Calculated properties

Compound & Functional & Remark & Result \\
\hline
amorphous In38Zn36Ga26 oxide & r2SCAN+rVV10 & a learned potential made the glass; this method failed its lab check; its conductivities tend to be low & thermal conductivity (Allen-Feldman, 100 K) 0.452 W/(m·K); thermal conductivity (Allen-Feldman, 150 K) 0.586 W/(m·K); thermal conductivity (Allen-Feldman, 200 K) 0.677 W/(m·K); thermal conductivity (Allen-Feldman, 250 K) 0.739 W/(m·K); thermal conductivity (Allen-Feldman, 400 K) 0.833 W/(m·K); thermal conductivity (Allen-Feldman, 500 K) 0.861 W/(m·K) \\
amorphous Ge45Te55 & r2SCAN+rVV10 & a learned potential made the glass; this method failed its lab check; its conductivities tend to be low & thermal conductivity (Allen-Feldman, 100 K) 0.159 W/(m·K); thermal conductivity (Allen-Feldman, 150 K) 0.166 W/(m·K); thermal conductivity (Allen-Feldman, 200 K) 0.169 W/(m·K); thermal conductivity (Allen-Feldman, 250 K) 0.170 W/(m·K); thermal conductivity (Allen-Feldman, 400 K) 0.171 W/(m·K); thermal conductivity (Allen-Feldman, 500 K) 0.172 W/(m·K) \\
amorphous Ge26Se52S22 & r2SCAN+rVV10 & a learned potential made the glass; this method failed its lab check; its conductivities tend to be low & thermal conductivity (Allen-Feldman, 100 K) 0.123 W/(m·K); thermal conductivity (Allen-Feldman, 150 K) 0.132 W/(m·K); thermal conductivity (Allen-Feldman, 200 K) 0.136 W/(m·K); thermal conductivity (Allen-Feldman, 250 K) 0.138 W/(m·K); thermal conductivity (Allen-Feldman, 400 K) 0.141 W/(m·K); thermal conductivity (Allen-Feldman, 500 K) 0.141 W/(m·K) \\
amorphous niobium bismuth oxide (Nb$_{0.62}$Bi$_{0.38}$O$_{2.12}$) & r2SCAN+rVV10 & a learned potential made the glass; this method failed its lab check; its conductivities tend to be low & thermal conductivity (Allen-Feldman, 100 K) 0.340 W/(m·K); thermal conductivity (Allen-Feldman, 150 K) 0.463 W/(m·K); thermal conductivity (Allen-Feldman, 200 K) 0.552 W/(m·K); thermal conductivity (Allen-Feldman, 250 K) 0.616 W/(m·K); thermal conductivity (Allen-Feldman, 400 K) 0.721 W/(m·K); thermal conductivity (Allen-Feldman, 500 K) 0.754 W/(m·K) \\
amorphous Zr-doped TiO$_2$ (12 cation % Zr) & r2SCAN+rVV10 & a learned potential made the glass; this method failed its lab check; its conductivities tend to be low & thermal conductivity (Allen-Feldman, 100 K) 0.523 W/(m·K); thermal conductivity (Allen-Feldman, 150 K) 0.777 W/(m·K); thermal conductivity (Allen-Feldman, 200 K) 0.963 W/(m·K); thermal conductivity (Allen-Feldman, 250 K) 1.10 W/(m·K); thermal conductivity (Allen-Feldman, 400 K) 1.32 W/(m·K); thermal conductivity (Allen-Feldman, 500 K) 1.39 W/(m·K) \\
a-Se-S-Sb (31 at.% S and 25 at.% Sb, balance Se) & r2SCAN+rVV10 & a learned potential made the glass; this method failed its lab check; its conductivities tend to be low & thermal conductivity (Allen-Feldman, 100 K) 0.135 W/(m·K); thermal conductivity (Allen-Feldman, 150 K) 0.142 W/(m·K); thermal conductivity (Allen-Feldman, 200 K) 0.145 W/(m·K); thermal conductivity (Allen-Feldman, 250 K) 0.146 W/(m·K); thermal conductivity (Allen-Feldman, 400 K) 0.148 W/(m·K); thermal conductivity (Allen-Feldman, 500 K) 0.148 W/(m·K) \\
a-Ge-Te-Si-Se (30 at.% Te, 22 at.% Si and 17 at.% Se, balance Ge) & r2SCAN+rVV10 & a learned potential made the glass; this method failed its lab check; its conductivities tend to be low & thermal conductivity (Allen-Feldman, 600 K) 0.159 W/(m·K) \\
amorphous Si74Y26 oxynitride with 58% N & r2SCAN+rVV10 & a learned potential made the glass; this method failed its lab check; its conductivities tend to be low & thermal conductivity (Allen-Feldman, 100 K) 0.390 W/(m·K); thermal conductivity (Allen-Feldman, 150 K) 0.575 W/(m·K); thermal conductivity (Allen-Feldman, 200 K) 0.714 W/(m·K); thermal conductivity (Allen-Feldman, 250 K) 0.817 W/(m·K); thermal conductivity (Allen-Feldman, 400 K) 1.00 W/(m·K); thermal conductivity (Allen-Feldman, 500 K) 1.07 W/(m·K) \\